CsHSe (R3m), (112̄0) surface plane, 8.4 Å thick film; r2SCAN meta-GGA; conduction band minimum below the vacuum level 1.37 eV